First-principles data

compound & symmetry & system & functional & remark & result \\
\hline
ScGe2SbTe5 & P3m1, no. 156 & (0001) in-plane biaxial strain of +1% & rev-vdW-DF2 & - & E_strain 1.475 meV per atom; mean in-plane stress (negative in compression) 0.818 GPa \\
ThGeSe & I4/mmm, no. 139 & +2.4% strain applied along the [100] axis & AM05+SOC & doubtful & density of states within about 0.2 eV of the Fermi energy 0.189 states/eV per atom \\
NaBiSSe & R3m, no. 160 & - & GW (G0W0@PBE) & - & calculated bandgap 1.90 eV \\
Sr2TiNbO6 & P4/mmm, no. 123 & - & r²SCAN & doubtful: it includes the strain energy of another functional's geometry & formation enthalpy -3.34 eV per atom \\